DFT results

Calculations on ilmenite NbLiO3 with r2SCAN yield a magnetic moment of 0.00 μB/atom.
With r²SCAN+rVV10, we obtain for Cs2NaBiCl6 [Fm-3m] a magnetic moment of 0.00 μB/atom.
Calculations on La4BiTe7 [P-4m2] with r²SCAN+rVV10 yield a magnetic moment of 0.00 μB/atom.
Calculations on wurtz-kesterite ZnAg2SiS4 with r2SCAN yield a magnetic moment of 0.00 μB/atom.